First-principles data

Crystal, System, Method, Remark, Equilibrium charge state for EF = E_VBM of 4H-SiC [e], q at EF = E_CBM (4H-SiC) [e]
O vacancy near the interface of nitrided SiO2 on 4H-SiC(11-20), "2.0 Å into the amorphous SiO2 from interface 1, at a site bonded to 2 Si", HISS, one site in one model; shallow levels aren't counted, 2, 0.00
C at an interstitial site near the interface between (0001)-oriented 4H-SiC and its Al2O3 overlayer, "5.4 Å into the 4H-SiC from interface 2, the C face, (000-1), of 4H-SiC against Al2O3, bonded to 1 C + 2 Si at charge +2, bonded to 4 Si at charge -2", r²SCAN, one site in one model; shallow levels aren't counted; the defect moves or rebonds away from this site; its depth differs with its charge, 2, -2